[DFT (r2SCAN)] CaBi2Nb2O9 (space group Cmc21): density = 6.96 g/cm³, energy above competing phases = -26 meV/atom, cohesive energy = 5.70 eV/atom
[r2SCAN+rVV10] C4H6ON2S2 (space group P-1): density = 1.62 g/cm³, energy above competing phases = 266 meV/atom, cohesive energy = 4.34 eV/atom
[r2SCAN+rVV10] mercury beryllium sulfide Hg3BeS4 (space group I-42m): density = 6.94 g/cm³, energy above competing phases = 53 meV/atom, cohesive energy = 2.72 eV/atom
[r2SCAN+rVV10] sulvanite-type Cu3TaTe4: density = 7.13 g/cm³, energy above competing phases = -70 meV/atom, cohesive energy = 4.14 eV/atom
[DFT (r2SCAN)] BaIr2Zn2 (space group I4/mmm): density = 10.78 g/cm³, energy above competing phases = 98 meV/atom, cohesive energy = 4.11 eV/atom, states at Fermi level = 0.20 per eV per atom
[DFT (r2SCAN)] cerium silver antimonide CeAgSb2 (space group P4/nmm): density = 7.83 g/cm³, energy above competing phases = -74 meV/atom, cohesive energy = 3.78 eV/atom, states at Fermi level = 0.47 per eV per atom
[DFT (r2SCAN)] bismuth indium sulfide BiInS2 (space group P2_1/m): density = 5.97 g/cm³, energy above competing phases = 19 meV/atom, cohesive energy = 3.20 eV/atom
[DFT (r2SCAN)] indium aluminum tantalum oxide InAl7Ta16O48 (space group Fmmm): density = 8.40 g/cm³, energy above competing phases = 66 meV/atom, cohesive energy = 7.05 eV/atom
[DFT (r2SCAN)] zirconium chromium antimonide Zr5CrSb2 (space group I4/mcm): density = 7.21 g/cm³, energy above competing phases = 33 meV/atom, cohesive energy = 5.16 eV/atom, states at Fermi level = 0.75 per eV per atom
[r2SCAN+U] gadolinium lutetium vanadium fluoride Gd7LuV8F48 (space group Fm-3m): density = 3.78 g/cm³, energy above competing phases = 68 meV/atom
[r2SCAN+rVV10] intermetallic Au8Sn3 (space group C2/m): density = 14.72 g/cm³, energy above competing phases = 56 meV/atom, cohesive energy = 3.74 eV/atom, states at Fermi level = 0.27 per eV per atom
[DFT (r2SCAN)] hafnium titanium carbide Hf3TiC4 (space group P4/mmm): density = 10.94 g/cm³, energy above competing phases = 43 meV/atom, cohesive energy = 7.83 eV/atom, states at Fermi level = 0.12 per eV per atom